DFT results

Nb2IF4 [Im-3m]
functional: r2SCAN+rVV10
bulk modulus: 28 GPa

Pd2Mg2Li [I4/mmm]
functional: r2SCAN
shear modulus: 32 GPa
Young's modulus: 84 GPa